Compound, Functional, Remark, Result
amorphous Si63P25Y12 oxide, r2SCAN+rVV10, a learned potential made the glass; this method failed its lab check; its conductivities tend to be low, harmonic (Allen-Feldman) thermal conductivity at 600 K 0.911 W/mK
amorphous Si26As14Ge12Te48, r2SCAN+rVV10, a learned potential made the glass; its conductivities tend to be high, Cahill–Pohl κ_min at 300 K 0.29 W/mK; glass-limit thermal conductivity from Cahill's formula for T ≫ ΘD 0.29 W/mK; longitudinal sound velocity 2.53 km s⁻¹; shear sound velocity 1.39 km s⁻¹